Simulation summary

With PBEsol on r²SCAN geometries, we obtain for Au on Ta's site in amorphous TaB2 (mean over sites) (remark: not checked against measurements; a learned potential made the glass; some hops differ from the host atom's; only 2 sites gave a value; sites were chosen for an easy hop of the host's atom) an E_bind to an adjacent Ta vacancy (> 0 for attraction) of 0.38 eV. With PBEsol on r²SCAN geometries, we obtain for amorphous Ta39Al14N47 with one Ta atom replaced by Li (mean value over the sites sampled) (remark: not checked against measurements; a learned potential made the glass; sites were chosen for an easy hop of the host's atom) an E_bind to an adjacent Ta vacancy (> 0 for attraction) of -0.52 eV, a migration barrier into a neighboring Ta vacancy of 0.43 eV and a Q − Q_self for the vacancy hop, with Ta as the self-diffusing atom (barrier difference less binding) of -0.85 eV. Calculations on amorphous Ta75Si25 with one Ta atom replaced by Hf (mean value over the sites sampled) with PBEsol on r²SCAN geometries (remark: not checked against measurements; a learned potential made the glass; only 2 sites gave a value; sites were chosen for an easy hop of the host's atom) yield an E_bind to an adjacent Ta vacancy (> 0 for attraction) of 0.24 eV, a migration barrier into a neighboring Ta vacancy of 0.36 eV and a Q − Q_self for the vacancy hop, with Ta as the self-diffusing atom (barrier difference less binding) of -0.51 eV. With RPBE on r²SCAN geometries, we obtain for Zn on Ta's site in amorphous Ru37Ta37N26 (mean over sites) (remark: not checked against measurements; a learned potential made the glass; only 2 sites gave a value; sites were chosen for an easy hop of the host's atom) an E_bind to an adjacent Ta vacancy (> 0 for attraction) of -0.29 eV. Calculations on amorphous Ta4N with one Ta atom replaced by Be (mean value over the sites sampled) with RPBE on r²SCAN geometries (remark: not checked against measurements; a learned potential made the glass; some hops differ from the host atom's; sites were chosen for an easy hop of the host's atom) yield an E_bind to an adjacent Ta vacancy (> 0 for attraction) of -0.17 eV and a Q − Q_self for the vacancy hop, with Ta as the self-diffusing atom (barrier difference less binding) of 0.10 eV. Calculations on amorphous Ta4N5 with one Ta atom replaced by B (mean value over the sites sampled) with DFT-r2SCAN (remark: not checked against measurements; a learned potential made the glass; some hops differ from the host atom's; only 1 site gave a value; sites were chosen for an easy hop of the host's atom) yield an E_bind to an adjacent Ta vacancy (> 0 for attraction) of 0.26 eV and a Q − Q_self for the vacancy hop, with Ta as the self-diffusing atom (barrier difference less binding) of -0.29 eV. With RPBE on r²SCAN geometries, we obtain for amorphous Ta50N32O18 with one Ta atom replaced by Pt (mean value over the sites sampled) (remark: not checked against measurements; a learned potential made the glass; only 2 sites gave a value; sites were chosen for an easy hop of the host's atom) an E_bind to an adjacent Ta vacancy (> 0 for attraction) of -0.04 eV and a Q − Q_self for the vacancy hop, with Ta as the self-diffusing atom (barrier difference less binding) of 0.66 eV. With PBEsol on r²SCAN geometries, we obtain for amorphous Ta39Al14N47 with one Ta atom replaced by La (mean value over the sites sampled) (remark: not checked against measurements; a learned potential made the glass; only 2 sites gave a value; sites were chosen for an easy hop of the host's atom) an E_bind to an adjacent Ta vacancy (> 0 for attraction) of 0.51 eV and a Q − Q_self for the vacancy hop, with Ta as the self-diffusing atom (barrier difference less binding) of -0.89 eV.